Compound  Space group  Theory  Atomic volume [Å3/atom]
GaRb5I6  #12  r2SCAN+rVV10  46.2
Co2LaRaO5  #12  r2SCAN+U  14.1